First-principles data

Q: What does PBEsol give for B₃CTi₄ in No. 221?
A: The density of states N(E) averaged over approximately E_F ± 0.2 eV is 0.499 states/eV per atom, the G_VRH is 114.2 GPa, the Young's modulus E in the Hill approximation is 288.3 GPa, the C11 is 465.2 GPa, the C12 is 70.88 GPa and the C44 is 77.89 GPa.

Q: What does LAK give for Al₂CdNi₃ in No. 123?
A: The density of states N(E) averaged over approximately E_F ± 0.2 eV is 0.478 states/eV per atom.

Task: estimate the TM result for SrAuCdGe2 in I-4m2.
Answer: density of states N(E) averaged over approximately E_F ± 0.2 eV 0.233 states/eV per atom

Q: What does r²SCAN-L give for CuIn₂O₆Pt in No. 146 (with the lattice vectors of CuBi₂PtO₆)?
A: The density of states N(E) averaged over approximately E_F ± 0.2 eV is 0.447 states/eV per atom, the spin polarization near E_F is -98.86 % and the largest single-site spin moment (m_max) is 0.518 Bohr magnetons.

Task: estimate the LAK result for HfNiRuTi in No. 99.
Answer: density of states N(E) averaged over approximately E_F ± 0.2 eV 0.794 states/eV per atom and Fermi-surface average of v_F 3.349 10⁵ m/s

Task: estimate the r²SCAN-L result for CoHf₂N₂ in No. 139.
Answer: density of states N(E) averaged over approximately E_F ± 0.2 eV 0.191 states/eV per atom and spin polarization near E_F 66.99 %

Q: What does r2SCAN give for Ag2CuIn in P3m1 (at 16 GPa) (remark: doubtful)?
A: The density of states N(E) averaged over approximately E_F ± 0.2 eV is 0.230 states/eV per atom and the Fermi-surface average of v_F is 11.40 10⁵ m/s.

Task: estimate the rev-vdW-DF2 result for C₂PbSi₂ in No. 160.
Answer: density of states N(E) averaged over approximately E_F ± 0.2 eV 0.205 states/eV per atom